Simulation summary

UTiO₅ in #57 by hybrid DFT (HSE06) → calculated minimum direct band gap 2.41 eV